hexagonal GaSc2MnO6 (space group No. 187) | r2SCAN meta-GGA | largest local moment: 3.08 Bohr magnetons | magnetization: 0.00 T
triclinic Mn3Br7 (space group No. 2) | r²SCAN+U+rVV10 | largest local moment: 4.48 Bohr magnetons | magnetization: 0.00 T | abs((N_↑ − N_↓)/(N_↑ + N_↓)) at E_F: 0.0 % | energetic preference for ferromagnetism over the lowest-lying alternative ordering: -6 meV per magnetic atom